compound; symmetry; theory; result
Mg30ZnVO32; P4/mmm; r²SCAN+U; "n(Zn 3d) per atom summed over filled states 9.9; mean energy of the filled zinc 3d states measured from the valence band edge -6.98 eV; n(V 3d) per atom summed over filled states 3.6; mean energy of the filled vanadium 3d states measured from the valence band edge -1.07 eV; n(O 2p) per atom summed over filled states 5.5; mean energy of the filled oxygen 2p states measured from the valence band edge -4.85 eV"
Ir4SnSi3; Pm; r2SCAN meta-GGA; "n(Ir 5d) per atom summed over filled states 8.1; occupied Ir 5d band center relative to the Fermi level -3.11 eV; n(Sn 5s) per atom summed over filled states 1.3; occupied Sn 5s band center relative to the Fermi level -8.16 eV; n(Sn 5p) per atom summed over filled states 2.6; occupied Sn 5p band center relative to the Fermi level -4.12 eV"
Ti2RuPd; P4/mmm; r2SCAN meta-GGA; "n(Ti 3d) per atom summed over filled states 2.8; occupied Ti 3d band center relative to the Fermi level -2.54 eV; n(Ru 4d) per atom summed over filled states 7.4; occupied Ru 4d band center relative to the Fermi level -3.00 eV; n(Pd 4d) per atom summed over filled states 9.2; occupied Pd 4d band center relative to the Fermi level -4.36 eV"
Ti2BiSb; Pbcm; r2SCAN meta-GGA; "n(Sb 5s) per atom summed over filled states 1.6; occupied Sb 5s band center relative to the Fermi level -9.92 eV; n(Sb 5p) per atom summed over filled states 3.8; occupied Sb 5p band center relative to the Fermi level -3.20 eV"
Ca2Pd7InP3; I-4m2; r2SCAN meta-GGA; "n(Pd 4d) per atom summed over filled states 9.3; occupied Pd 4d band center relative to the Fermi level -3.39 eV; n(In 5s) per atom summed over filled states 1.2; occupied In 5s band center relative to the Fermi level -6.02 eV; n(In 5p) per atom summed over filled states 2.0; occupied In 5p band center relative to the Fermi level -3.81 eV"
YbPd2Ge2; I4/mmm; r2SCAN meta-GGA; "n(Ge 4s) per atom summed over filled states 1.3; occupied Ge 4s band center relative to the Fermi level -9.28 eV; n(Ge 4p) per atom summed over filled states 2.8; occupied Ge 4p band center relative to the Fermi level -3.49 eV"
sodium molybdate; Fd-3m; r2SCAN meta-GGA; "n(Mo 4d) per atom summed over filled states 3.4; mean energy of the filled molybdenum 4d states measured from the valence band edge -3.17 eV; n(O 2p) per atom summed over filled states 4.9; mean energy of the filled oxygen 2p states measured from the valence band edge -1.41 eV"
SrMnCl4; I41/amd; r²SCAN+U+rVV10; "n(Mn 3d) per atom summed over filled states 5.2; mean energy of the filled manganese 3d states measured from the valence band edge -2.28 eV; n(Cl 3p) per atom summed over filled states 5.7; mean energy of the filled chlorine 3p states measured from the valence band edge -1.79 eV"
Zn2FeWO6; P21/c; r²SCAN+U; "n(O 2p) per atom summed over filled states 5.1; mean energy of the filled oxygen 2p states measured from the valence band edge -4.04 eV"
Zr(Se2O5)(SeO4); Cc; r2SCAN meta-GGA; "n(Zr 4d) per atom summed over filled states 1.7; mean energy of the filled zirconium 4d states measured from the valence band edge -3.88 eV; n(Se 4p) per atom summed over filled states 1.8; mean energy of the filled selenium 4p states measured from the valence band edge -5.14 eV; n(O 2p) per atom summed over filled states 4.8; mean energy of the filled oxygen 2p states measured from the valence band edge -2.61 eV"
La8Pd4O21; P63cm; r2SCAN meta-GGA; "n(La 5d) per atom summed over filled states 1.1; occupied La 5d band center relative to the Fermi level -2.57 eV; n(La 4f) per atom summed over filled states 0.2; occupied La 4f band center relative to the Fermi level -1.63 eV; n(Pd 4d) per atom summed over filled states 7.8; occupied Pd 4d band center relative to the Fermi level -3.82 eV"
Ag5CuS3; C2/m; r2SCAN meta-GGA; "n(Ag 4d) per atom summed over filled states 9.8; occupied Ag 4d band center relative to the Fermi level -4.39 eV; n(Cu 3d) per atom summed over filled states 9.7; occupied Cu 3d band center relative to the Fermi level -2.38 eV; n(S 3p) per atom summed over filled states 4.9; occupied S 3p band center relative to the Fermi level -3.89 eV"